Calculated properties

compound; symmetry; system; functional; result
Co₅Si₃; P6₃/mcm; (101̄2) facet; r2SCAN meta-GGA; electron work function 4.77 eV
Ge₂Bi₅; P3̄m1; -; r2SCAN+rVV10; average volume per atom 33.6 Å³ per atom
RbInGeCl₆; P2₁; -; r2SCAN meta-GGA; formation enthalpy -1.40 eV/atom
RuRe₂O₆; P4₂/mnm; (1 0 2) facet; r2SCAN meta-GGA; surface energy σ 1.53 J/m^2
CsKFe₂VO₅(PO₄); C2/m; -; r2SCAN+U; computed bandgap energy 2.12 eV
CuTiS₂; R3m; -; r2SCAN+rVV10; average volume per atom 16.1 Å³ per atom
BrF₅; P1̄; -; r2SCAN+rVV10; net magnetization 0.00 μ_B/atom
anti-K2NiF4-type Ba₄As₂O; -; (0 0 1) facet; r2SCAN+rVV10; surface energy σ 0.51 J/m^2